1. KSr₂LaSe₄ in P2/m, monoclinic: r2SCAN+rVV10 average volume per atom 30.6 Å³/atom
2. CeNiBiH₂ in P6₃/mmc, hexagonal: r²SCAN theoretical band-gap energy (incl. SOC) 0.00 eV
3. CdZnS2 in Pna21: r²SCAN pressure coefficient of the band gap dE_g/dP 46.8 meV/GPa, theoretical derivative of the band gap with respect to ln V -3.22 eV, theoretical dE_g^dir/d ln V -3.22 eV, bulk modulus 68.8 GPa; vs lab value: Cd0.5Zn0.5S (alloy): pressure slope of the gap 53 meV/GPa
4. Rb2KFeOF5 in I4mm: r2SCAN+U electron eff. mass (ab plane) 5.0 m_0, me*[001] 1.4 m_0
5. Cu₅SnGe in P4/mmm, tetragonal: r²SCAN occupation n_4s per Ge atom 1.5, occupied Ge 4s band center relative to the Fermi level -9.55 eV, occupation n_4p per Ge atom 3.6, occupied Ge 4p band center relative to the Fermi level -3.92 eV
6. La2MnIr4P3 in P-4m2: r²SCAN magnitude of e²qQ/h at the Mn site 12.2 MHz, highest pure quadrupole resonance frequency of manganese 3.65 MHz
7. Ca₃F₇ in C2/m, monoclinic: r²SCAN rigidity modulus 32.6 GPa, modulus of elasticity 83.6 GPa, Poisson's ratio (μ) 0.28, crystallographic density Dx 3.30 g/cm^3, bulk modulus 53.3 GPa, universal elastic anisotropy (AU) 1.8
8. Sc₂InAlC in P4/mmm, tetragonal: r²SCAN avg. Bader vol. (Sc) 11.3 Å3, avg. Bader vol. (In) 33.0 Å3, avg. Bader vol. (Al) 10.5 Å3, avg. Bader vol. (C) 19.0 Å3
9. HfGa4Al in P21/m: r²SCAN theoretical bandgap 0.00 eV
10. ordered BaGa₀.₅Al₃.₅ in P4̄m2, tetragonal: r²SCAN average net Bader charge per Ba atom 1.16 e, average net Bader charge per Ga atom -0.98 e, average net Bader charge per Al atom -0.19 e
11. Al₄SiC₄ in P6₃mc, hexagonal: r2SCAN shifted to the HSE06 gap RI at 589 nm (polarization ⊥ c) 2.64, index of refraction along c at a wavelength of 589 nm 2.84
12. Rb₄OsN₃ in P1̄, triclinic: r2SCAN+rVV10 conduction-band density-of-states effective mass 1.1 m_0, effective conduction band density of states (300 K) 2.8e+19 per cm³, ΔE to next CB (same spin) 0.11 eV, valence band DOS mass 18 m_0, effective DOS Nv (T = 300 K) 1.9e+21 per cm³, ΔE to next VB (same spin) 2.02 eV
13. Li₂FeV(PO₄)₂ in P2₁/m, monoclinic: r2SCAN+U shifted to the HSE06 gap n∞ 1.71, clamped-ion dielectric permittivity ε(∞) 2.91, refractive index n (λ = 589 nm) 1.73, optical anisotropy Δn in the long-wavelength limit 0.021, birefringence at 589 nm 0.026, Abbe's number 43
14. ordered TaW₀.₅Mo₀.₅ in Fm3̄m, cubic: r²SCAN ωp 8.01 eV, Fermi velocity vF (rms) 7.43 ×10⁵ m/s, resistivity–mean free path product (ρλ) 6.59 ×10⁻¹⁶ Ω m²
15. ordered Zr₀.₅Ti₂.₅Ru₂ in P4/mmm, tetragonal: r²SCAN interband contribution to ε2 at 0.5 eV 68, interband contribution to ε2 at 0.75 eV 35, interband contribution to ε2 at 1 eV 34, interband contribution to ε2 at 1.25 eV 28, interband contribution to ε2 at 1.5 eV 26, interband contribution to ε2 at 2 eV 36
16. SrIrZn3 in P4/nmm: r²SCAN formation energy from the elements -0.38 eV/atom
17. C10H8O2 in P21: r2SCAN+rVV10 conduction-band density-of-states effective mass 4.7 m_0, effective conduction band density of states (300 K) 2.6e+20 per cm³, energy separation to the next conduction band 0.00 eV, mh 3.8 m_0, valence band DOS mass 4.4 m_0, effective DOS Nv (T = 300 K) 2.3e+20 per cm³
18. ScFe₅ in F4̄3m, cubic: r²SCAN interband contribution to ε2 at 0.5 eV 41, interband contribution to ε2 at 0.75 eV 58, interband contribution to ε2 at 1 eV 47, interband contribution to ε2 at 1.25 eV 32, interband contribution to ε2 at 1.5 eV 33, interband contribution to ε2 at 2 eV 28
19. Cu9Ta16O48 in Fmmm: r2SCAN+U average volume per atom 11.7 Å³/atom
20. Sc3HfAu4 in R-3m: r²SCAN ωp 4.63 eV, Fermi velocity vF (rms) 4.73 ×10⁵ m/s, resistivity–mean free path product (ρλ) 11.7 ×10⁻¹⁶ Ω m², smallest intraband plasma frequency 4.52 eV, maximum plasma frequency 4.68 eV, resistivity × MFP along the best axis 11.6 ×10⁻¹⁶ Ω m²
21. La₃RhNTe in P2₁/m, monoclinic: r2SCAN+rVV10 DOS at EF 0.50 per eV per atom
22. Ba₆In₂O in P2₁/c, monoclinic: r²SCAN theoretical bandgap 0.00 eV
23. Y6NiAs2 in P-62m: r²SCAN ρλ product along the least favorable axis 75.0 ×10⁻¹⁶ Ω m², spin polarization P of the electric current 56 %
24. Ca2Pt3AgGa4 in P-4m2: r²SCAN rigidity modulus 18.4 GPa, modulus of elasticity 52.0 GPa, Poisson's ratio (μ) 0.41, crystallographic density Dx 9.13 g/cm^3, bulk modulus 97.2 GPa, universal elastic anisotropy (AU) 1.5
25. MnV₂Se₂S₂ in C2/m, monoclinic: r²SCAN effective DOS Nv (T = 300 K) 2.8e+19 per cm³, ΔE to next VB (same spin) 0.35 eV, absolute VBM↑–VBM↓ separation 0.08 eV
26. Mg₂Pd₆Cu in P4₂/mnm, tetragonal: r²SCAN width of the photon-energy range with hyperbolic dispersion 0.00 eV, absorptive part ε2 of the interband dielectric function averaged from 800 to 2500 nm 44
27. MnRh₂Al₃ in P4/mmm, tetragonal: r²SCAN ρλ product along the least favorable axis 18.4 ×10⁻¹⁶ Ω m², spin polarization P of the electric current 37 %
28. PrGeBO₅ in P3₁, trigonal: r²SCAN occupation n_2p per B atom 1.0, barycentre of the filled part of the B 2p band referenced to the valence band edge Ev -5.56 eV, occupation n_2p per O atom 4.9, barycentre of the filled part of the O 2p band referenced to the valence band edge Ev -2.60 eV
29. Sb₃PoBr₇ in Cm, monoclinic: r2SCAN+rVV10 formation energy from the elements -0.55 eV/atom
30. Sr3PtAu in P21/c: r²SCAN formation energy from the elements -0.74 eV/atom
31. Ag₂CuFeF₇ in C2/c, monoclinic: r2SCAN+U average volume per atom 13.3 Å³/atom
32. C₁₂H₁₄MgN₄O₁₀ in P1̄, triclinic: r2SCAN+rVV10 conduction-band density-of-states effective mass 5.8 m_0, effective conduction band density of states (300 K) 3.5e+20 per cm³, energy separation to the next conduction band 0.18 eV, mh 14 m_0, valence band DOS mass 15 m_0, effective DOS Nv (T = 300 K) 1.5e+21 per cm³